DFT results

TiSe2, two-dimensional (2D) nanosheet, parallel-stacked bilayer, Se on top of Ti by PBE+D3(BJ) -> lattice constant a 3.475 Å, mean distance to the nearest neighbour 2.545 Å, height between the outermost atoms 9.317 Å, spacing of the two layers' centres 6.178 Å
VTe2, two-dimensional (2D) nanosheet, parallel-stacked bilayer, Te on top of V by PBE+D3(BJ) -> lattice constant a 3.510 Å, mean distance to the nearest neighbour 2.679 Å, height between the outermost atoms 10.23 Å, spacing of the two layers' centres 6.715 Å